Simulation summary

With optPBE-vdW, we obtain for tetragonal Ir4Al (100) (#87) (9.0 Å film) an E_surf of 3.0 J m-2.

With optB88-vdW, we obtain for tetragonal Sr8Ag (100) (#139) (6.8 Å film) (remark: doubtful: it includes the strain energy of another functional's geometry) an E_surf of 0.4 J m-2.

Calculations on tetragonal Nb5CrMn4 (101) (#123) (11.9 Å film) with r2SCAN yield an E_surf of 2.4 J m-2.

With MACE-MPA-0 (machine-learned potential), we obtain for B2 ErZn (110) (#221) (7.4 Å film) an E_surf of 1.0 J m-2.

Calculations on tetragonal AgCu2PSe4 (100) (#121) (14.3 Å film) with MS0 (remark: doubtful: it includes the strain energy of another functional's geometry) yield an E_surf of 0.4 J m-2.

With r2SCAN+D3(BJ)-ATM+SOC, we obtain for orthorhombic MoPt2Si2Ge (110) (#26) (9.8 Å film) (remark: doubtful: it includes the strain energy of another functional's geometry) an E_surf of 2.1 J m-2.

Calculations on tetragonal Pd2AgGa (110) (#123) (4.1 Å film) with LDA (remark: doubtful: it includes the strain energy of another functional's geometry) yield an E_surf of 1.6 J m-2.

Calculations on tetragonal ScZrInGa (110) (#99) (6.5 Å film) with PBEsol yield an E_surf of 1.3 J m-2.

Calculations on tetragonal AuAg2In (100) (#119) (6.3 Å film) with HSE06 (remark: doubtful: it includes the strain energy of another functional's geometry) yield an E_surf of 0.8 J m-2.

Calculations on tetragonal CrZn4 (110) (#87) (4.2 Å film) with HSE06 (remark: doubtful: it includes the strain energy of another functional's geometry) yield an E_surf of 1.0 J m-2.

With r2SCAN, we obtain for tetragonal MoPt4 (100) (#87) (15.5 Å film) an E_surf of 2.6 J m-2.

Calculations on tetragonal Rh5Pd (110) (#123) (3.8 Å film) with optPBE-vdW (remark: doubtful: it includes the strain energy of another functional's geometry) yield an E_surf of 2.3 J m-2.

Calculations on tetragonal Sc4CS3 (100) (#139) (5.0 Å film) with r2SCAN yield an E_surf of 0.7 J m-2.

With PET-OMat-S (machine-learned potential), we obtain for trigonal LaZrNi2Ge2 (11-20) (#164) (6.3 Å film) an E_surf of 1.4 J m-2.

Calculations on trigonal ordered InP0.75As0.25 (11-20) (#156) (10.5 Å film) with PBEsol+D3(BJ) (remark: doubtful: it includes the strain energy of another functional's geometry) yield an E_surf of 0.8 J m-2.

With r2SCAN+rVV10, we obtain for the (100) surface of PbClI (P4/nmm) (7.1 Å film) an E_surf of 0.3 J m-2.

With PBEsol, we obtain for monoclinic Ni2Al5 (001) (#15) (6.6 Å film) an E_surf of 1.7 J m-2.

With LDA, we obtain for orthorhombic CoFe (010) (#67) (5.9 Å film) (remark: doubtful: it includes the strain energy of another functional's geometry) an E_surf of 3.1 J m-2.

Calculations on tetragonal Ti4CrPd3 (110) (#123) (4.1 Å film) with PBEsol yield an E_surf of 2.1 J m-2.

With r2SCAN, we obtain for orthorhombic Ca2ScO3 (001) (#71) (9.9 Å film) an E_surf of 0.8 J m-2.

Calculations on trigonal Au7Ag2 (10-10) (#162) (8.6 Å film) with EAM (force field) yield an E_surf of 1.1 J m-2.

With PET-MAD-S 1.6 (machine-learned potential), we obtain for orthorhombic Ta8Pt (001) (#69) (13.6 Å film) an E_surf of 2.8 J m-2.

With r2SCAN, we obtain for the (001) surface of Li2O (P42/mnm) (12.2 Å film) an E_surf of 1.3 J m-2.

With PBEsol, we obtain for orthorhombic SrI2 (010) (#61) (7.6 Å film) an E_surf of 0.1 J m-2.